Computed values

Q: What does PBEsol give for monoclinic Ga2S3 (Cc) (-1% uniaxial strain along [010])?
A: The strain energy is 0.356 meV per atom and the uniaxial tensile stress (negative in compression) is -0.540 GPa.

Q: What does PBEsol give for B3N2P (Imm2) (-1% isotropic strain within the (100) plane)?
A: The strain energy is 3.691 meV per atom and the average in-plane stress (σxx + σyy)/2 (tensile > 0) is -7.706 GPa.

Q: What does r2SCAN give for CuAu-ordered CuInS2 (+3% biaxial strain parallel to (110), zero out-of-plane strain)?
A: The strain energy is 17.41 meV per atom and the average in-plane stress (σxx + σyy)/2 (tensile > 0) is 4.097 GPa.

Task: estimate the r²SCAN+D3(BJ) result for ordered AlSCl0.5Br0.5 (Cm) (-1.2% isotropic strain within the (010) plane).
Answer: strain energy 0.706 meV per atom and average in-plane stress (σxx + σyy)/2 (tensile > 0) -0.395 GPa

Task: estimate the r²SCAN+D3(BJ)-ATM result for layered LiNbO2 (+2% isotropic strain within the (10-10) plane).
Answer: strain energy 8.448 meV per atom and average in-plane stress (σxx + σyy)/2 (tensile > 0) 6.888 GPa

Task: estimate the PET-OMat-S (machine-learned potential) result for SrCaGe2Se4 (P2/m) (+1.2% biaxial strain in the (001) plane).
Answer: strain energy 1.890 meV per atom and average in-plane stress (σxx + σyy)/2 (tensile > 0) 0.954 GPa

Q: What does r2SCAN give for In3GaAl2N6 (P3m1) (+2.4% biaxial strain in the (0001) plane)?
A: The strain energy is 14.42 meV per atom and the average in-plane stress (σxx + σyy)/2 (tensile > 0) is 7.079 GPa.

Q: What does BLYP+D3(BJ) give for Zn3S2Se (I-4m2) (-1% isotropic strain within the (100) plane)?
A: The strain energy is 1.887 meV per atom and the average in-plane stress (σxx + σyy)/2 (tensile > 0) is -1.276 GPa.

Task: estimate the SevenNet-0 (machine-learned potential) result for RbKAlF5 (Pmmm) (shear strain of +3% between the [010] and [100] directions).
Answer: strain energy 0.493 meV per atom and shear stress τ 0.295 GPa

Q: What does r2SCAN give for chalcopyrite AgGaS2 (I-42d) (+1.2% uniaxial strain along [110])?
A: The strain energy is 0.605 meV per atom and the uniaxial tensile stress (negative in compression) is 0.749 GPa.

Q: What does PBEsol give for GaAl2As2Sb (Imm2) (+1.2% biaxial strain in the (010) plane)?
A: The strain energy is 2.876 meV per atom and the average in-plane stress (σxx + σyy)/2 (tensile > 0) is 1.578 GPa.

Task: estimate the PET-OMat-S (machine-learned potential) result for kotulskite (PdTe) (P63/mmc) (-0.5% isotropic strain within the (0001) plane).
Answer: strain energy 0.445 meV per atom and average in-plane stress (σxx + σyy)/2 (tensile > 0) -0.651 GPa

Q: What does PBEsol give for Ca2Sn3O8 (C2/m) (uniaxially strained by +1% along [010])?
A: The strain energy is 0.719 meV per atom and the uniaxial tensile stress (negative in compression) is 1.661 GPa.

Task: estimate the SCAN result for c-BN (uniaxially strained by +2.4% along [111]).
Answer: strain energy 9.928 meV per atom and uniaxial tensile stress (negative in compression) 22.34 GPa

Q: What does LDA give for In2S3 (C2/m) (+2% isotropic strain within the (001) plane)?
A: The strain energy is 6.042 meV per atom and the average in-plane stress (σxx + σyy)/2 (tensile > 0) is 2.096 GPa.

Task: estimate the r²SCAN+D4+SOC result for alpha-As2Te3 (C2/m) (+2% biaxial strain in the (001) plane).
Answer: strain energy 3.951 meV per atom and average in-plane stress (σxx + σyy)/2 (tensile > 0) 1.028 GPa

Q: What does LDA give for KPtO6I (P312) (+1.5% isotropic strain within the (11-20) plane)?
A: The strain energy is 1.989 meV per atom and the average in-plane stress (σxx + σyy)/2 (tensile > 0) is 1.383 GPa.

Q: What does r2SCAN give for BaSrCa2P2O (I4mm) (-0.5% uniaxial strain along [001])?
A: The strain energy is 0.167 meV per atom and the uniaxial tensile stress (negative in compression) is -0.439 GPa.

Task: estimate the WC result for InAlBP3 (Cm) (uniaxially strained by -1.2% along [010]).
Answer: strain energy 1.244 meV per atom and uniaxial tensile stress (negative in compression) -1.712 GPa

Q: What does LDA give for ordered Cd0.4Hg0.4Zn0.2Se (Cm) (-0.75% isotropic strain within the (001) plane)?
A: The strain energy is 0.504 meV per atom and the average in-plane stress (σxx + σyy)/2 (tensile > 0) is -0.407 GPa.

Q: What does r²SCAN+D3(BJ) give for Hf2SnS3Se3 (P3m1) (-1.5% isotropic strain within the (0001) plane)?
A: The strain energy is 5.505 meV per atom and the average in-plane stress (σxx + σyy)/2 (tensile > 0) is -2.513 GPa.

Task: estimate the PET-OMAD-S (machine-learned potential) result for TiGeO4 (I-4m2) (-1% isotropic strain within the (001) plane).
Answer: strain energy 2.024 meV per atom and average in-plane stress (σxx + σyy)/2 (tensile > 0) -2.952 GPa

Q: What does r2SCAN give for B2NP (Pmc21) (+3.6% biaxial strain parallel to (001), zero out-of-plane strain)?
A: The strain energy is 40.72 meV per atom and the average in-plane stress (σxx + σyy)/2 (tensile > 0) is 19.57 GPa.

Q: What does MEAM (force field) give for CoCu5 (P4/mmm) (uniaxial ε_[001] = +2.25%, ε⊥ = 0)?
A: The strain energy is 3.447 meV per atom and the uniaxial tensile stress (negative in compression) is 4.111 GPa.